Computed values

In₅PAs₄ (#44)
functional: PET-MAD-S 1.6 (machine-learned potential)
shear modulus (Hill average): 24.92 GPa
Young's modulus (Hill average): 65.27 GPa
Poisson's ratio (Hill average): 0.309
Vickers hardness (empirical estimate): 3.764 GPa
longitudinal speed of sound in a polycrystal: 4.092 km/s
transverse speed of sound in a polycrystal: 2.150 km/s

AsSeCl (#12)
functional: rVV10
remark: without LO-TO splitting
highest zone-center phonon frequency: 254 cm-1

BaAs (#187), on the lattice of BaSb
functional: r²SCAN+D3(BJ)
calculated smallest direct gap: 0.821 eV

K2AlO2F (P-3m1)
functional: DFT (PBEsol)
volume: 12.6 Å³/atom